First-principles data

formula, symmetry, system, functional, remark, largest atomic magnetic moment calculated with the PBEsol functional [μ_B]
Fe2Ge2Ho, I4/mmm, compare: elements, DFT-PBEsol, 4f moments left out, 0.65